First-principles data

| compound | space group | functional | remark | formation energy referenced to the P63/mmc phases of LaAuGe and YAuGe [meV per atom] |
|---|---|---|---|---|
| orthorhombic LaYAu2Ge2 | Imm2 | GGA-PBEsol | doubtful: the cell and its end members may not have kept one structure | 12.86 |